DFT results

crystal & space group & system & theory & remark & result \\
\hline
gas-phase EI fragmentation pathway GaFCl2 + e⁻ → GaFCl + Cl⁺ + 2e⁻ & - & - & PBE0-D3(BJ)//ωB97X-D3(BJ) & not checked against measurements & E_th (thermochemical, 0 K) 17.02 eV \\
the reaction CH3CCH* → CH2CCH* + H* on Si-terminated PtSi(011) (axes b < a < c) & - & - & optB88-vdW//rev-vdW-DF2 & not checked against measurements & ΔE_rxn (species adsorbed separately) 0.40 eV \\
amorphous HfO2 with 6.7 OH/nm² & - & reaction O-H* + HfCl4 → O-HfCl3* + HCl (first ligand exchange), surface supercell of 1.19 nm² & r²SCAN+rVV10 & this method missed its lab check on barriers; one patch of a glass that a learned potential made & E_a from the adsorbed state 1.14 eV; E_TS relative to separated reactants -1.71 eV; E_b,rev referenced to the adsorbed products 0.16 eV; overall reaction barrier, maximum energy rise from any state to a subsequent state, including product desorption 1.32 eV \\
aqueous cleavage of the Ge-N bond of Ge(OH)3-NHGeH3 (a cluster model of germanium oxynitride) by F⁻ & - & 3 added explicit waters, c(etchant) = 1 mol/L, along the associative path & ωB97M-V/C-PCM//B3LYP-D4 & this method missed its lab check & ΔG‡ at 25 °C (maximum rise in G from the reactants or any prior minimum) 44.3 kJ mol⁻¹; lg(k/s⁻¹) per bond from Eyring theory at 25 °C and c(etchant) = 1 mol/L 5.0 \\
SiO2/4H-SiC (polar faces) & - & Si atom (bonded to 4 C at 1.84 to 1.99 Å; 0.8 Å into the 4H-SiC from the interface at the Si face (0001) of 4H-SiC) in a stack & PBEsol ΔSCF on HSE06 geometries & atoms' shifts narrowly missed their lab check; one small model of the interface; the frozen core made Si's shifts 12% too large in test molecules & Si 2p binding energy shift relative to the average inside the 4H-SiC 0.01 eV; initial-state component of the Si 2p BE shift (vs. mean BE inside the 4H-SiC) -0.02 eV; final-state part of the Si 2p CLS (vs. 4H-SiC interior mean) 0.03 eV \\
amorphous InGaZnO4 with 6.9 OH groups/nm² & - & N atom (bonded to 2 C and Si; accepting an H bond from O) of intact adsorbed SiMe2(NMe2)2, at a coverage of 0.86/nm² & HSE06 ΔSCF on r²SCAN+rVV10 geometries & not checked against measurements; one small patch, and a learned potential made the glass; the surface is metastable, as it has a lower form; a bond of the surface opens & N 1s core-level shift with respect to N bound to 2 C and Si in gaseous bis(dimethylamino)dimethylsilane 0.14 eV \\
H_i near the Si3N4/GaN interfaces (polar faces of GaN) & - & in the amorphous Si3N4 layer adjoining the N face of GaN, (000-1), 2.5 Å away from interface 2, the +1 charge state binding to 1 N, the -1 state to 1 Si & HSE06 hybrid DFT & one site in one model; the H stays a proton, with its electrons on the stack's own atoms & spin-only total magnetic moment of the supercell, charge state 0 1 μ_B; nearest-neighbor distance of the H atom, to N, charge state 0 1.02 Å; IAO partial charge on H (charge state 0) 0.34 e; largest Hirshfeld-projected spin on any one atom, an Si atom, charge state 0 0.52 μ_B \\
wurtzite GaN co-doped with Mg (8.33% of cation sites) and Ta (4.17% of cation sites) & - & stress-free, Ga42Mg4Ta2N48 SQS supercell, one configuration, monodomain & r²SCAN+rVV10 & not checked against measurements & C11 335 GPa; C12 132 GPa; C13 102 GPa; C33 355 GPa; C44 89 GPa \\
amorphous In-Ga-Zn-O (In:Ga:Zn = 2:1:1) & - & In atom (bonded to 5 O; 2.76 Å from the defect) at interstitial H (charge -1; as a hydroxyl; nearest metals Ga at 2.4 Å, In at 2.7 Å, In at 2.7 Å, In at 2.8 Å and In at 2.8 Å) & r2SCAN meta-GGA & not checked against measurements; a learned potential made the glass; metals trap two of the electrons, and in HSE06 such forms are almost never as stable as charge +1; without the cell's charged background, about 0.2 eV higher per unit of positive charge; with the core hole its sign may differ & In 1s XPS binding energy shift (initial-state approximation) referenced to the mean of all In sites in the defect-free film -0.34 eV; ΔE_B(In 1s, initial state) with respect to the same site in the defect-free cell 0.30 eV \\
the gas-phase reaction B(NMe2)(OiPr)2 → B(OiPr)2 + NMe2 & - & - & a collision-limit estimate on PBE0-D3(BJ) & not checked against measurements & log10(k∞,max/s⁻¹) at 200 °C -29.3; log10(k∞,max/s⁻¹) at 300 °C -20.6; log10(k∞,max/s⁻¹) at 400 °C -14.5 \\
amorphous InGaO_x (In/Ga = 1/5) & - & In atom (bonded to 5 O; 3.50 Å from the defect) at an O vacancy holding one H (charge -1; as H on metal; the missing O was bonded to 3 Ga; nearest metals Ga at 1.9 Å, Ga at 2.0 Å, Ga at 2.6 Å, Ga at 3.2 Å and Ga at 3.4 Å) & HSE06 on r²SCAN geometries & such values missed their lab check, which had only other elements; a learned potential made the glass; metals trap two of the electrons, and in HSE06 such forms are almost never as stable as charge +1 & ¹¹⁵In quadrupolar coupling constant C_Q -289 MHz \\
alpha-quartz SiO2 & P3_221 & interstitial Fe (Fe_i), charge +2, spin 2, about C1 symmetry, nucleus: O with 2 Si at 1.64 to 1.68 Å and 1 Fe at 2.31 Å, 2.31 Å from the atom with the most spin & HSE06 hybrid DFT & - & a_iso(¹⁷O) -8.54 MHz; b(¹⁷O) in A∥ = a + 2b -1.64 MHz; spin density integrated over the atom's Voronoi cell 0.027 electrons; s-orbital spin population in the atom's PAW sphere 0.004 electrons; PAW-sphere p spin population of the atom 0.018 electrons \\
regular Al–O bond near the interface between amorphous InGaZnO4 and amorphous Al2O3 on top of it & - & 0.1 Å into the amorphous InGaZnO4 from interface 1, total charge 0, reaction: Al-O + H2 → Al-H + H-O & HSE06 hybrid DFT & one path at one site in one model; the bonds that change differ from those named; not checked against measurements & energy difference between final and initial states, E_f − E_i 1.58 eV \\
w-BeO:Zn with Zn at 16.7% of cation sites & - & σ = 0, single SQS configuration, Be40Zn8O48 & r²SCAN+rVV10 & - & ECN of Be 4.0; average length of bonds to Be 1.660 Å; ECN of Zn 4.0; average length of bonds to Zn 1.908 Å; ECN of O 3.7; average length of bonds to O 1.675 Å \\
amorphous In-Ga-Zn-O (In:Ga:Zn = 3:1:2) & - & 96 O atoms, quenched, defect-free, sample ID 5 & r2SCAN meta-GGA & not checked against measurements; a learned potential made the glass & mean initial-state ΔE_B(O 1s) for the 11 sites with 2 In + 1 Ga coordination (zero at the mean of all O sites) -0.02 eV; mean initial-state ΔE_B(O 1s) of the 7 atoms bonded to 2 In, 1 Ga and 1 Zn (vs. mean of all O) 0.15 eV; mean initial-state ΔE_B(O 1s) for the 7 sites with 2 In + 1 Zn coordination (zero at the mean of all O sites) -0.16 eV; mean initial-state ΔE_B(O 1s) for the 11 sites with 2 In + 2 Zn coordination (zero at the mean of all O sites) 0.08 eV; average initial-state O 1s binding energy shift of the 8 atoms coordinated by 3 In, relative to the average over all O atoms -0.29 eV; mean initial-state ΔE_B(O 1s) for the 4 sites with 3 In + 1 Ga coordination (zero at the mean of all O sites) 0.40 eV \\
AlCl3 adsorbed on bare Ge(100), with buckled dimers (p(2×2)) & - & coverage 0.78 per nm², intact & RPA@PBEsol//r²SCAN+rVV10 & not checked against measurements; counts from the monomer, though the vapour can be largely dimers & E_ads (negative for stable adsorption) -1.55 eV \\
O_i in a-In-Zn-O (In:Zn = 1:1) & - & mean over sites, Fermi level at the conduction band minimum, against ½O2 & r2SCAN meta-GGA & a learned potential made the glass; not checked against measurements, and a related check on crystals missed & E_form, charge state 0 0.67 eV; E_form, charge state -2 -0.20 eV \\
the reaction SiCl* → Cl* + Si* on Si-terminated NiSi2(111) & - & - & harmonic transition-state theory on r²SCAN+rVV10//rev-vdW-DF2 & the same calculation in rev-vdW-DF2 missed its lab check on barriers; the barrier may be too low, as DFT didn't follow the whole path & log10 k_fwd (s⁻¹) at 200 °C 8.5; log10 k_fwd (s⁻¹) at 300 °C 9.2; log10 k_fwd (s⁻¹) at 400 °C 9.7; log10 of the site-normalized backward rate constant in s⁻¹ at unit coverages, 300 °C 4.5 \\
[Si(C6H6O7)(OH)3]⁻ anion in water & - & trigonal bipyramidal, singlet, ligand bound by 1 alcohol O and 1 carboxyl O, protonated at carboxyl O ×2; ligand, in any protonation state: citrate & B3LYP-D4/C-PCM with no outer waters & - & bond length r(O-H) at the H bearing the most positive charge 0.976 Å; zero-point energy 461.8 kJ mol⁻¹; coordination number of silicon 5 \\
MoOCl2 adsorbed on the Mo (321) facet & - & - & detailed balance with unit sticking on optB88-vdW//rev-vdW-DF2 & the same calculation in rev-vdW-DF2 missed its lab check on binding energies; some starts fell apart, so it may be short-lived & log10(k_des/s⁻¹) at 200 °C -46.0; log10(k_des/s⁻¹) at 300 °C -34.7; log10(k_des/s⁻¹) at 400 °C -26.8 \\
the gas-phase ion-pair formation e⁻ + SeH(OiPr) → Se(OiPr)⁺ + H⁻ + e⁻ & - & - & PBE0-D3(BJ)//ωB97X-D3(BJ) & not checked against measurements & E_th (thermochemical, 0 K) 10.58 eV \\
dissociative electron capture by gaseous HfCl2I to give HfCl2 + I⁻ & - & - & r²SCAN-D4//ωB97X-D3(BJ) & not checked against measurements & E_th (thermochemical, 0 K) 0.88 eV \\
H interstitial at the (112)[1-10] symmetric tilt GB of θ-CuAl2 & - & solute concentration per unit boundary area: 1.21 nm⁻² & r²SCAN + Landauer transport & this method missed its lab check on pure metals' clean boundaries; may include another fault beside the boundary; a lower structure may exist; may not be converged & change in specific resistance relative to the clean grain boundary 0.056 fΩ m²; resistance-area product 0.644 fΩ m²; average probability of electron reflection 39.0 %; Landauer G/A 0.6062 ×10¹⁵ S/m² \\
amorphous InZnO_x (In/Zn = 5/1) & - & In atom (bonded to 5 O; 2.71 Å from the defect) at interstitial H (charge -1; as a hydroxyl; nearest metals Zn at 2.4 Å, Zn at 2.5 Å, In at 2.7 Å, In at 2.7 Å and In at 3.5 Å) & r2SCAN meta-GGA & not checked against measurements; a learned potential made the glass; it may ionize in a larger cell; metals trap two of the electrons, and in HSE06 such forms are almost never as stable as charge +1; includes a lasting rearrangement of the glass; without the cell's charged background, about 0.2 eV higher per unit of positive charge; with the core hole its sign may differ & In 1s XPS binding energy shift (initial-state approximation) referenced to the mean of all In sites in the defect-free film 0.33 eV; ΔE_B(In 1s, initial state) with respect to the same site in the defect-free cell -0.04 eV \\